Simulation summary

At the PBEsol level, the complex formed by N substituting for S and N substituting for S (N_S–N_S) in 2H-tungsten disulfide (space group P63/mmc, no. 194) (2H polytype, at the measured lattice, charge 0, Cs symmetry) shows an average N–W distance over 3 neighbors for the second of the defect's two N atoms of 2.010 Å and an average distance between one of the two defect N atoms and 3 neighboring W atoms of 2.010 Å.
According to HSE06, the complex formed by N substituting for Se and N substituting for Se (N_Se–N_Se) in 2H-tungsten diselenide (2H polytype, at the measured lattice, charge 0, Cs symmetry) has an average N–W distance over 3 neighbors for the second of the defect's two N atoms of 2.000 Å and an average distance between one of the two defect N atoms and 3 neighboring W atoms of 2.001 Å.